With vdW-DF, we obtain for HINi (P63/mmc, No. 194) a near-Fermi-level density of states (DOS, window half-width ≈ 0.2 eV) of 0.582 states/eV per atom.
With DFT (r2SCAN), we obtain for F2Zn (P6222, No. 180) a conduction-band effective mass of 0.61 m0.
Calculations on the (10-10) facet of 2H-CSi (P63mc, No. 186) (hydrogen-terminated film, 10.7 Å thick) with DFT (PBEsol) yield an electron affinity χ of 2.35 eV.
Calculations on the (0 0 1) facet of FeB-type BMn (4.1 Å thin film) with DFT (r2SCAN) yield a net magnetization of 1.51 μB/atom.